{"compound": "Ni2CuAl4", "space_group": "Amm2", "method": "r2SCAN+rVV10", "mean density of states in a window of roughly ±0.2 eV centred on EF [states/eV per atom]": 0.335}
{"compound": "(0001) trigonal O1 Sc6 Sn2 surface", "space_group": "P-3m1", "system": "5.1 Å thick", "method": "r²SCAN", "mean density of states in a window of roughly ±0.2 eV centred on EF [states/eV per atom]": 1.111}
{"compound": "rhombohedral C1 N1 Ta1 Ti1", "space_group": "R3m", "method": "r²SCAN", "mean density of states in a window of roughly ±0.2 eV centred on EF [states/eV per atom]": 0.327, "Fermi-surface average of vF [10⁵ m/s]": 6.781}
{"compound": "(11-20) trigonal Cu1 Mg1 S2 surface", "space_group": "P3m1", "system": "7.6 Å thick", "method": "r²SCAN", "mean density of states in a window of roughly ±0.2 eV centred on EF [states/eV per atom]": 0.508}
{"compound": "(100) tetragonal Cu2 Gd1 Ge2 surface", "space_group": "I4/mmm", "system": "8.1 Å thick", "method": "HSE03", "mean density of states in a window of roughly ±0.2 eV centred on EF [states/eV per atom]": 0.417, "spin polarization near EF [%]": 27.45, "max. atomic spin moment ms [μB]": 7.264}
{"compound": "(110) tetragonal Al1 Fe2 W1 surface", "space_group": "P4/mmm", "system": "4.0 Å thick", "method": "HSE06", "mean density of states in a window of roughly ±0.2 eV centred on EF [states/eV per atom]": 0.371, "spin polarization near EF [%]": 30.04, "max. atomic spin moment ms [μB]": 2.961}
{"compound": "(0001) hexagonal In2 Se1 surface", "space_group": "P63/mmc", "system": "16.9 Å thick", "method": "HSEsol+SOC", "mean density of states in a window of roughly ±0.2 eV centred on EF [states/eV per atom]": 0.250}
{"compound": "(10-10) hexagonal As1 Ir1 Zr1 surface", "space_group": "P-62m", "system": "5.7 Å thick", "method": "PBEsol", "remark": "doubtful: the cells may differ in a second way, such as a distortion that only some of them made, so their differences needn't come from the stated change", "mean density of states in a window of roughly ±0.2 eV centred on EF [states/eV per atom]": 0.715}